## ReO2 in Pa-3
DFT-PBE results
bulk modulus B_0: 269 GPa

## SrCdGe in Pnma
DFT (r2SCAN) results
bulk modulus B_0: 49 GPa

## ZrIr in Pnma
DFT (r2SCAN) results
bulk modulus B_0: 188 GPa

## Li2MgCl4 in Imma
DFT (r2SCAN) results
bulk modulus B_0: 32 GPa

## Rb2GaTa3O10 in Cm
DFT (r2SCAN) results
bulk modulus B_0: 78 GPa

## o'-P2O5 in Pnma
r2SCAN+rVV10 results
bulk modulus B_0: 49 GPa
measured: P2O5 (amorphous): bulk modulus 25.3 GPa

## ZrReTc in R3m
DFT (r2SCAN) results
bulk modulus B_0: 246 GPa

## CsAlGeSi4 in P42/mmc
DFT (r2SCAN) results
bulk modulus B_0: 62 GPa